Calculated properties

We ran r2SCAN on an In atom (neighbours O at 2.07, 2.10, 2.11, 2.16 and 2.17 Å; nearest metal Zn at 3.01 Å; 4.92 Å from the defect) at an O vacancy (charge +1; the missing O was bonded to 2 In and 1 Ga; nearest metals Ga at 1.7 Å, In at 1.9 Å, In at 2.4 Å, Zn at 3.2 Å and Zn at 3.3 Å) in a-InGaZnO$_{4}$ cooled at a rate of 3 × 10¹² K/s (remark: a learned potential made the glass; this form is never the stable one in HSE06) and found that its site-projected s spin magnetisation (PAW sphere) is 0.001 electrons, its p spin population ρ$_{p}$ inside the atom's PAW sphere is 0.003 electrons and its d contribution to the atomic spin moment inside the PAW sphere is 0.002 electrons.